Simulation summary

CuHg2GaTe4 (space group I-4)
functional: r²SCAN+rVV10
calculated band gap: 0.08 eV

La3CuSiS7 (space group P63), Cu-site Mg
functional: r²SCAN with HSE06 band edges
ε(+1/0) − Ev: 2.61 eV
Ec − ε(+1/0): 0.06 eV